Simulation summary

Q: What does r2SCAN give for GeSi2C2Sn (P3m1)?
A: The intrinsic resistivity at 300 K is 46.4 uOhm cm.

Q: What does PBEsol give for Au4CuSi (No. 123) (remark: doubtful: the k-mesh, or the interpolation on it, may be too coarse)?
A: The intrinsic resistivity at 300 K is 12.0 uOhm cm.

Q: What does PBEsol give for Ag5Cu (P4/mmm)?
A: The intrinsic resistivity at 300 K is 2.1 uOhm cm.

Task: estimate the PBEsol result for Mg7Ga (No. 187).
Answer: intrinsic resistivity at 300 K 10.6 uOhm cm

Task: estimate the PBEsol result for ZrTiNb2N2 (No. 6).
Answer: intrinsic resistivity at 300 K 38.2 uOhm cm

Q: What does PBEsol give for WCu2Ag (P4/mmm) (on the lattice of WPd2Ag)?
A: The intrinsic resistivity at 300 K is 16.3 uOhm cm.

Task: estimate the PBEsol result for TiGe (No. 63).
Answer: intrinsic resistivity at 300 K 30.8 uOhm cm
In experiments on TiGe (Pnma), the resistivity is 152.2 μΩ cm (298 K).

Q: What does r2SCAN give for Ru5PdSi4 (No. 123)?
A: The intrinsic resistivity at 300 K is 19.8 uOhm cm.

Q: What does PBEsol give for V4InSiC2 (No. 187)?
A: The intrinsic resistivity at 300 K is 26.1 uOhm cm.

Task: estimate the r2SCAN result for CaNiN (No. 131).
Answer: intrinsic resistivity at 300 K 4.0 uOhm cm

Task: estimate the PBEsol result for TaNbMo3 (No. 107).
Answer: intrinsic resistivity at 300 K 5.3 uOhm cm

Task: estimate the PBEsol result for Sr2ZnAl6 (No. 12) (on the lattice of Ca2ZnAl6).
Answer: intrinsic resistivity at 300 K 18.1 uOhm cm